Computed values

At the HISS+SOC level, the Ge2HfO8Sn(010) surface (space group Cmmm) (film thickness 9.9 Å) (remark: doubtful: it includes the strain energy of another functional's geometry) shows a surface energy σ of 1.46 J/m2.
According to r2SCAN+SOC, C substituting for N (site 2 of 2) in TaWN (space group P31m) (1 in 9) has a substitution energy E_sub of 0.48 eV.
At the DFT (LDA) level, the L21 GaNi2Ta(110) surface (film thickness 10.4 Å) shows a work function of 4.75 eV.
At the DFT-PBEsol level, the Nb_Sn defect in AgInSnTe4 (silver indium tin telluride) (space group I-4) (1 out of 5) shows a total spin moment per cell of 1 μ_B and a largest atomic spin magnetic moment of 0.573 μ_B.
According to PET-MAD-S 1.6 (machine-learned potential), ordered Na0.75Li0.25CaTlSn (space group P-43m) has a maximum zone-centre vibrational frequency of the computational cell of 255.6 cm-1 and a ΔE_mix vs. F-43m NaCaTlSn and F-43m LiCaTlSn of -3.879 meV per atom.
According to HSEsol, the (100) face of Nb3WMo2 intermetallic (space group Cmmm) (film thickness 4.5 Å) (remark: doubtful: it includes the strain energy of another functional's geometry) has a surface energy σ of 3.06 J/m2.
According to PET-OMat-S+D3(BJ) (machine-learned potential), the Sc_Pb defect in K2PbO3 (potassium metaplumbate) (space group Cmc21) (1 out of 6) has a substitution energy E_sub of -4.72 eV.
According to MACE-MPA-0 (machine-learned potential), the neutral Sc_In defect in Sc10In3Te3 (scandium indium telluride) (space group P-62m) (pure-element reservoirs, 32-atom supercell) has an energy of formation of 1.74 eV.
At the DFT-r2SCAN level, the (11-20) face of CaLaNi4Ge2 (calcium lanthanum nickel germanide) (space group P-6m2) (film thickness 10.2 Å) shows a calculated bandgap of 0.00 eV.
At the PET-OMAD-S (machine-learned potential) level, the Pd_Cu defect (site 3 of 4) in MgY3Cu8 intermetallic (space group Cm) (1 out of 24) shows a substitution energy E_sub of -1.14 eV.
At the DFT-r2SCAN level, N substituting for O in SrB2MnO6 (space group R-3) (1 in 24) shows an a-axis length of 4.801 Å, a unit-cell parameter c of 16.38 Å, a d_avg (doped site to nearest atom) of 1.449 Å and an atomic volume change ΔΩ/Ω0 of 0.514 %.
According to DFT-PBEsol, the (001) face of Sc6Ru5Ag intermetallic (space group Immm) (film thickness 6.7 Å) has a surface energy σ of 2.22 J/m2.